formula & case & functional & remark & lower limit of [log10 R$_{uptake}$(bare SiGe) − log10 R$_{uptake}$(SiO$_2$)] at 400 °C & lower limit of [log10 R$_{uptake}$(bare SiGe) − log10 R$_{uptake}$(SiO$_2$)] at 500 °C & lower limit of [log10 R$_{uptake}$(bare SiGe) − log10 R$_{uptake}$(SiO$_2$)] at 600 °C & upper bound on log₁₀[r$_{uptake}$(bare SiGe)/r$_{uptake}$(SiO$_2$)] at T = 400 °C & upper bound on log₁₀[r$_{uptake}$(bare SiGe)/r$_{uptake}$(SiO$_2$)] at T = 500 °C & upper bound on log₁₀[r$_{uptake}$(bare SiGe)/r$_{uptake}$(SiO$_2$)] at T = 600 °C \\
\hline
bare Si0.5Ge0.5(100), with buckled dimers (p(2×2)) versus amorphous SiO2 with 4.1 OH per nm² & initial uptake of B2H6 with no inhibitor, precursor at 10 Pa & transition-state theory on rev-vdW-DF2//r2SCAN+rVV10 (no better than guessing on published processes) & this method missed its lab check on sticking probabilities; first steps on ideal surfaces, not a film's selectivity; one patch of a glass that a learned potential made; the limits are for a further step that takes 1 s or no time; the slab has a lower form; this approach missed its lab check on selectivity; uptake on bare SiGe may be too low & 0.1 & -1.5 & -2.7 & 5.2 & 4.5 & 4.0 \\